First-principles data

1. Ca2Ag (I4/mmm, tetragonal): r2SCAN formation energy -0.19 eV/atom